Crystal	Symmetry	Theory	Remark	Electron effective mass m* [m_e]
K4OCl2	I4/mmm, no. 139	GGA-PBEsol	-	0.45
ordered Cd0.8Hg0.2S	I-4m2, no. 119	r²SCAN	-	0.13
ordered SrSe0.25S0.75	Cmmm, no. 65	r²SCAN+rVV10	doubtful	0.40
NiSrH6	R-3m, no. 166	r²SCAN	-	0.44
Zn2BeMgO4	P3m1, no. 156	MS1	-	0.33
KTiF5	Immm	r²SCAN	doubtful	4.13
B2PN	I-42d, no. 122	GGA-PBEsol	-	0.33
PbOsVLi	F-43m, no. 216	MS-PBEl	-	0.72
Nb2YK3O8	P-3m1, no. 164	GGA-PBEsol	-	0.99
BaSr2H3O3Br3	R3	TASK	-	0.44
YMg2SbO6	R-3, no. 148	r²SCAN	-	0.44
YTeCl	P4/nmm, no. 129	MS2	-	0.38